Q: What does rev-vdW-DF2 give for Al(CH3CH(CH2)CH3)(EtCp) adsorbed on Al/Ir-terminated IrAl(110) (remark: this method missed its lab check)?
A: The energy of formation from Al(s), CH4(g) and H2(g) is 6.17 eV.

Task: estimate the PBE0-D3(BJ) result for gaseous GeCl2(NH2Me).
Answer: Ge-Cl bond length (central atom to ligand) 2.250 Å, Ge-N bond length (central atom to ligand) 2.154 Å, intrinsic atomic orbital charge on the central Ge 0.53 e and Q_Bader of the central Ge 1.12 e

Task: estimate the HISS result for Mn_Hf in monoclinic HfO2 [P21/c, No. 14] (net magnetization 3 μB (q = 0), 4 μB (q = -1)) (remark: the host also self-traps holes; such values missed their lab check).
Answer: free-to-bound emission linewidth at 0 K (hole capture in charge state -1) 0.54 eV

Q: What does HSE06 + Boltzmann transport with a constant mean free path give for LaRh3Si2 [P6/mmm, No. 191] (geometry optimized at the r²SCAN level) (remark: the same calculation in r2SCAN missed its lab check; so anisotropic that a polycrystal's value can lie far from the mean)?
A: The ordinary Hall coefficient for B ∥ a and ωcτ ≪ 1 at 295 K (RH < 0 for electrons) is -0.363 ×10⁻¹⁰ m³/C, the RH (ordinary, B → 0, B ∥ c, T = 295 K, negative if electron-like) is -14.5 ×10⁻¹⁰ m³/C and the ordinary Hall effect (OHE) coefficient averaged over orientations at 295 K (weak field, negative for electrons) is -5.08 ×10⁻¹⁰ m³/C.

Task: estimate the HSE06 on r2SCAN geometries result for an H atom (neighbours Zn at 1.65 Å (which has 4 O), Zn at 2.11 Å (3 O), In at 2.25 Å (3 O); nearest O at 2.65 and 2.71 Å) at an O vacancy holding one H (charge 0; as H on metal; the missing O was bonded to 1 In and 3 Zn; nearest metals In at 1.6 Å, Zn at 2.2 Å, Zn at 2.3 Å, Zn at 3.0 Å and In at 3.2 Å) in amorphous-phase InGaZnO4 (remark: a learned potential made the glass; it may ionize in a larger cell; this form is never the stable one in HSE06).
Answer: s-like net spin within the atom's PAW radius 0.041 electrons

Q: What does PBEsol + Boltzmann transport give for Al-terminated L12 Al3Sc(100) under a thin melt-quenched SiO2 layer (film areal density 38×10¹⁴ cm⁻², averaged over 2 structural models, A = 134 Å²) (remark: the same calculation in r2SCAN missed its lab check on pure metals; a learned potential made the layer)?
A: The diffuse scattering fraction 1 - p (0 for specular scattering) is 0.694 and the one surface's contribution to (ρ − ρ0)d in a thick film is 18.47 μΩ cm nm.

Task: estimate the ωB97X-D3(BJ) result for gaseous ZrCl4(PH3)⁺ (doublet, cation of: tetrachloro(phosphine)zirconium).
Answer: shortest centre–ligand Zr–Cl bond distance 2.276 Å, longest center-to-ligand Zr–Cl distance 2.375 Å, Zr–P separation 3.091 Å, θ_min(Cl–Zr–Cl) 104 °, maximum Cl–Zr–Cl valence angle 114 ° and Cl-Zr-P bond angle (min.) 59 °

Task: estimate the rev-vdW-DF2 result for SiHOH* → SiOH* + H* on the Si-terminated tetragonal MoSi2(112) surface (remark: not checked against measurements; the surface itself rearranges).
Answer: reaction energy for separately adsorbed reactants and products -0.15 eV

Q: What does r2SCAN ΔSCF on r2SCAN+rVV10 geometries give for a Hf atom (in C12H34HfN4; bonded to 4 N, and to O of the surface) of reacted Hf(NEtMe)4 (turned into C12H34HfN4 (with H2 from the slab, on O)) on OH-terminated α-cristobalite SiO2(101) bearing 4.9 single Si–OH groups per square nanometer (areal coverage of 0.61 per square nanometer) (remark: not checked against measurements; other products may be lower; less sure for a transition metal in a compound)?
A: The Hf 4f7/2 BE shift (ref. Hf bound to 4 N in gaseous TEMAH) is 1.76 eV, the initial-state part of the Hf 4f7/2 shift (relative to Hf bonded to 4 N in gaseous Hf(NEtMe)4) is 2.19 eV and the final-state (screening) part of the Hf 4f7/2 shift (relative to Hf bonded to 4 N in gaseous Hf(NEtMe)4) is -0.43 eV.

Task: estimate the r2SCAN+rVV10 result for the reaction O-H* + Mo(MeCp)(CO)2(NO) → O-Mo(CO)2(NO)* + MeCpH (Mo(MeCp)(CO)2(NO) = dicarbonyl(methylcyclopentadienyl)(nitrosyl)molybdenum) at a full inhibitor layer of aniline (bound by aniline + OH* → C6H6N* + H2O; 4.5 per nm²) on amorphous Al2O3 surface with an OH density of 7.2 nm⁻² (1.11 nm² supercell) (remark: not checked against measurements; from a constrained structure, not a true saddle; one patch of a glass that a learned potential made; the slab has a lower form).
Answer: TS energy relative to separated reactants 6.99 eV, activation barrier from the adsorbed state 7.59 eV and shift of the transition-state energy by the inhibitor, inhibited less uninhibited surface, each at its best site 6.81 eV

Q: What does harmonic transition-state theory on rev-vdW-DF2 give for the formation of SiBr3* and CH3* from SiBr3CH3* on (021)-oriented C49-TiSi2 with silicon termination (axis convention a < c < b) (remark: this method missed its lab check on barriers)?
A: The decadic logarithm of the forward rate coefficient in s⁻¹ at 200 °C is -3.7, the decadic logarithm of the forward rate coefficient in s⁻¹ at 300 °C is -0.7, the decadic logarithm of the forward rate coefficient in s⁻¹ at 400 °C is 1.4, the log10 of the reverse rate constant in s⁻¹ at 300 °C, per site at unit coverages is -7.6 and the base-10 logarithm of the reactive sticking coefficient at 300 °C is -14.0.

Q: What does r2SCAN+rVV10 give for antipolar orthorhombic (Pbca) ZrO2 with Al on 6.25% of the cation sites and compensating vacancies on 1.56% of the O sites (clamped to the polar phase's (001) plane at +1% biaxial strain, in its own lowest orientation, one quasi-random Zr30Al2O63 cell)?
A: The effective coordination number around Al is 4.8, the mean bond length around Al is 1.912 Å, the effective coordination number around Zr is 6.7, the mean bond length around Zr is 2.150 Å, the effective coordination number around O is 3.3 and the mean bond length around O is 2.130 Å.

Task: estimate the DFT (r2SCAN) result for an In atom (bonded to 6 O; 3.94 Å from the defect) at interstitial H (charge -1; as H on metal; nearest metals Zn at 1.9 Å, In at 1.9 Å, In at 2.1 Å, In at 3.2 Å and In at 3.3 Å) in amorphous oxide with a metal composition of In:Ga:Zn = 2:2:1 (remark: not checked against measurements; a learned potential made the glass; usually not the lowest form at this charge; without the cell's charged background, about 0.2 eV higher per unit of positive charge; with the core hole its sign may differ).
Answer: initial-state chemical shift of the In 1s binding energy from its mean in the defect-free film -0.09 eV and In 1s binding energy shift in the initial-state approximation, relative to the same atom without the defect -0.11 eV

Task: estimate the r2SCAN+rVV10 result for substitutional defect Se_Pt in an unsupported 1T-PtSe2 sheet one monolayer thick (remark: such values missed their lab check).
Answer: (+/0) defect level above the top of the valence band 0.05 eV, (+/0) defect level below the bottom of the conduction band 1.53 eV and Fermi-level position of the +1/0 charge-state transition, with the vacuum level as zero -5.90 eV

Task: estimate the optB88-vdW//rev-vdW-DF2 result for CH3C(CH2)NCCH2 adsorbed on Si-terminated CoSi2(111) (remark: the same calculation in rev-vdW-DF2 missed its lab check on binding energies).
Answer: harmonic Gibbs free energy of adsorption at 10 Pa and 200 °C -0.78 eV, harmonic Gibbs free energy of adsorption at 10 Pa and 300 °C -0.48 eV and harmonic Gibbs free energy of adsorption at 10 Pa and 400 °C -0.18 eV

Q: What does r2SCAN+rVV10 give for oxygen vacancy near the a-HfO2/a-InGa3Zn2O8 interface (2.5 Å into the amorphous InGa3Zn2O8 from interface 1, total charge 0, reaction: the O vacancy + H2 → 2 H on its cations) (remark: one path at one site in one model; not checked against measurements)?
A: The barrier for the forward reaction is 1.45 eV, the reverse barrier is 1.38 eV and the reaction energy is 0.07 eV.

Q: What does r2SCAN with HSE06 band edges give for Cu on C's site in 4H-SiC [P63mc] (on the 2a site with 4 Si neighbours at a mean 1.89 Å) (remark: a charge may not be stable; this method missed its lab check on levels)?
A: The ZPL energy for electron capture by the +2 charge state is 1.79 eV, the Franck–Condon shift for electron capture at charge +2 is 0.49 eV, the mean phonon energy Eph for capture of an electron by the +2 charge state is 62 meV, the lower bound on the Huang–Rhys factor S for electron capture in charge state +2 is 7.8, the classical energy barrier to non-radiative electron capture by the defect in charge state +2 is 0.88 eV and the PL FWHM (300 K, electron capture, initial charge +2) is 0.45 eV.

Task: estimate the hybrid DFT (HSE06) result for polar orthorhombic (Pca21) ZrO2 with Ce on 12.5% of the cation sites (unstressed, disorder represented by a single Zr28Ce4O64 quasirandom cell) (remark: not checked against measurements).
Answer: calculated VBM–CBM gap (counting any defect levels) 4.00 eV

Task: estimate the HSE06 on r2SCAN geometries result for an In atom (neighbours O at 2.05, 2.13, 2.15, 2.17, 2.23 and 2.63 Å; nearest metal Ga at 3.12 Å; 3.2 Å from the defect) at interstitial H (charge 0; as H on metal; nearest metals Zn at 1.8 Å, Ga at 2.2 Å, In at 3.2 Å, In at 3.3 Å and Ga at 3.3 Å) in amorphous oxide with a metal composition of In:Ga:Zn = 1:2:1 (remark: a learned potential made the glass; the structure isn't a minimum in HSE06; this form is never the stable one in HSE06).
Answer: s-like net spin within the atom's PAW radius -0.001 electrons, np↑ − np↓ within the atomic PAW sphere -0.001 electrons and on-site d spin population (PAW sphere) 0.000 electrons

Q: What does DFT (r2SCAN) give for LiTaO3 [R3c, No. 161] (LiNbO3-type, uniaxial compression along [10-10], other stress components relaxed)?
A: The strain energy at 12% compressive strain is 121.2 meV atom⁻¹, the strain energy at 14% compressive strain is 168.6 meV atom⁻¹ and the strain energy at 16% compressive strain is 225.2 meV atom⁻¹.

Q: What does PBEsol ΔSCF on HSE06 geometries give for a Zr atom (bonded to 6 O at 1.98 to 2.38 Å; 3.7 Å into the amorphous ZrO2 from the SiO2/ZrO2 interface nearest the channel's lower face) in a stack of ZrO2 on Si(001) with an interfacial SiO2 layer (remark: atoms' shifts narrowly missed their lab check; one small model of the interface; a final state kept from drawing electrons into an empty level)?
A: The EB − ⟨EB⟩ for Zr 3d (average taken inside the amorphous ZrO2) is -0.21 eV, the initial-state component of the zirconium 3d chemical shift from the mean peak position inside the amorphous ZrO2 is -0.24 eV and the ΔBE(Zr 3d) from final-state screening (vs. a-ZrO2 interior average) is 0.03 eV.

Task: estimate the DFT (r2SCAN) result for W-substituted beta-Ga2O3 (C2/m, Ga-site fraction 1.67%, dopant concentration 6.3×10²⁰ cm⁻³) (periodic neutral impurity centers of C1h symmetry, 6 O in the first coordination shell, pristine r2SCAN lattice vectors, non-SOC calculation) (remark: not checked against measurements; dopant states pin the Fermi level, so the carrier count is an estimate).
Answer: calculated center of gravity of the majority-spin in-gap impurity band relative to the valence-band maximum 2.82 eV, calculated lowest energy of the dopant-induced majority-spin band in the gap, referenced to the top of the valence band 2.80 eV, calculated top of the spin-up (majority) in-gap impurity band, referenced to the valence band top 2.82 eV, electron occupancy of the in-gap impurity band in the majority-spin channel 100 %, degree of localisation on W of the majority-spin impurity band in the gap 79 % and projection of the spin-up (majority) in-gap impurity band onto the atoms adjacent to W 9 %

Task: estimate the rev-vdW-DF2 result for surface-bound Ru(CH3C(CH2)C(CH2)CH2) on ruthenium (10-15).
Answer: Bader charge on the adsorbate (net) -0.38 e, work function change upon adsorption at one adsorbate per 1.35 nm² -0.51 eV and wavenumber of the stiffest harmonic adsorbate mode 3084 cm^-1

Task: estimate the hybrid DFT (HSE06) result for Ti on In's site next to a vacancy of In in bixbyite In2O3 [Ia-3] (charge -1, spin 1/2, on the In site with 6 O at a mean 2.18 Å and the In site with 6 O at a mean 2.19 Å, about C1 symmetry, nucleus: In with 6 O at 2.11 to 2.23 Å, 2.23 Å from the atom with the most spin) (remark: this charge is never the stable one; the isotropic part lacks core polarization).
Answer: ¹¹⁵In HFC tensor principal value closest to zero -142 MHz, principal ¹¹⁵In hyperfine coupling constant of intermediate magnitude -143 MHz and largest-magnitude principal component of the indium-115 hyperfine interaction -143 MHz

Task: estimate the DFT (r2SCAN) result for interstitial hydrogen in amorphous indium gallium zinc oxide (In:Ga:Zn = 5:1:3) (q = +1, hydroxyl site: O coordinated by In (2.17 Å), In (2.19 Å), In (2.41 Å), next O 1.5 Å away from H) (remark: a learned potential made the glass; this method's wavenumbers just missed their lab check).
Answer: ν_O-H (harmonic) 2619 cm^-1, d_O-H 1.020 Å and Bader atomic charge of H 0.63 e

Q: What does DFT-PBEsol give for rutile TiO2 with 1 Ti replaced by Mg and 1 oxygen vacancy in a supercell of 8 formula units (single-domain (101) thin film coherent with SnO2, at 0 K and constant strain, energetically preferred among sampled configurations, P1 structure, axes of the rutile parent cell) (remark: the same calculation in r2SCAN+rVV10 missed its lab check; for one orientation of the dopants; the cell is polar, so this may be a frozen ferroelectric's response; undoped rutile TiO2 comes out much too soft)?
A: The minimum eigenvalue of the total (electronic + ionic) dielectric tensor is 37.1, the second-largest principal static dielectric constant is 51.0 and the maximum static dielectric eigenvalue ε_max is 170.

Task: estimate the rev-vdW-DF2 result for the Pt_Cu defect 3.5 Å beneath the Al-terminated (001) surface of θ-CuAl2.
Answer: height of Pt relative to the top atomic plane of the clean surface -3.39 Å, distance of Pt from the ideal lattice position 0.08 Å, distance from the platinum atom to its nearest copper neighbor 2.55 Å, distance from the platinum atom to its nearest aluminum neighbor 2.57 Å, Bader net atomic charge Q(Pt) -3.43 e and maximum atomic displacement d_max in the host 0.24 Å

Task: estimate the rev-vdW-DF2//r2SCAN+rVV10 result for the ligand transfer O* + Hacac → O-H* + acac*, which hands acac to a top Ti atom (originally bonded to 5 O) on bare (110) surface of rutile TiO2 (1.15 nm² surface cell) (remark: not checked against measurements; sensitive to the slab's thickness).
Answer: activation energy from the adsorbed state 0.36 eV, TS energy relative to separated reactants -1.02 eV, reverse barrier 0.85 eV and max_(i<j) (Ej − Ei) along the reaction path 0.36 eV

Q: What does rev-vdW-DF2 give for the CHCCHO/Cu(111) adsorption system?
A: The ΔE_ZPE,ads is 0.04 eV, the Bader charge on the adsorbate (net) is -0.81 e, the work function change upon adsorption at one adsorbate per 0.9 nm² is -0.50 eV and the wavenumber of the stiffest harmonic adsorbate mode is 2976 cm^-1.

Task: estimate the rev-vdW-DF2//r2SCAN+rVV10 result for the reaction GeH4(g) → GeH3* + H* (dissociative adsorption; GeH3 goes to the Ge rest atom and H to the Ge adatom) at an adatom and the nearest rest atom (bare Ge and bare Ge) on clean Ge(111)-(2×2) with adatoms (1.66 nm² surface cell) (remark: not checked against measurements).
Answer: reactant adsorption energy (negative if bound) -0.25 eV and reaction energy ΔE, separated reactants → product -0.71 eV

Q: What does r2SCAN+rVV10 give for the etch step *Mo + *OH + HBr(g) → *Mo-Br + H2O(g) (HBr turning OH into H2O; once the site has reacted with 1 HBr) on Mo(110), with half a layer of O in threefold hollows (2×1) (1.12 nm² surface cell)?
A: The zero-point energy contribution to the adsorption energy prior to reaction is 0 eV and the reaction ZPE change, ΔZPE_rxn (separated products minus separated reactants) is 0.06 eV.

Q: What does DFT (LDA) give for Ruddlesden-Popper Ba3Hf2O7 (stress-free, space group I4/mmm, the ideal Ruddlesden-Popper cell's axes a ≤ b, single domain at 0 K and fixed strain)?
A: The zero-frequency relative permittivity along a is 39.8, the b-axis static k value is 39.8 and the static dielectric tensor component εcc is 22.3.